DFT results

formula & space group & experiment & functional & remark & result \\
\hline
hexagonal S2 Sn1 & P-6m2 & S2 Sn1 (CdI2 type, P-3m1): smallest direct gap 2.88 eV (single crystal, forbidden direct transitions, optical absorption) & rev-vdW-DF2 & - & theoretical direct gap E$_{g}$,dir 0.370 eV \\
Ta2In2O2BrCl7 & P1 & - & rev-vdW-DF2 & - & harmonic mean of the directional hole effective masses 0.614 m₀ \\
NbPt & Pmma & - & rSCAN & doubtful: it includes the strain energy of another functional's geometry & formation energy per atom -0.7 eV per atom \\
trigonal As1 Ca1 Cd2 Sb1 & P3m1 & - & r²SCAN & - & formation energy per atom -0.6 eV per atom \\
Ta6VCrMn8 & I4/mmm & - & GGA-PBEsol & - & D$_{calc}$ 12.79 g/cm^3; mean NN distance 2.565 angstrom; length of lattice vector a 4.214 angstrom; c-axis lattice parameter 23.80 angstrom; average Ta-site bond length (first coordination sphere) 2.728 angstrom \\
InGa3P4 & P3m1 & - & rev-vdW-DF2 & - & effective mass of electrons 0.13 m₀ \\
monoclinic Cu2 Li1 S3 Se1 Ta1 & C2 & - & sX-LDA & - & theoretical band-gap energy 2.5 eV \\
tetragonal Nb3 P2 & P4/mbm & - & DFT-LDA & - & theoretical band-gap energy 0.0 eV \\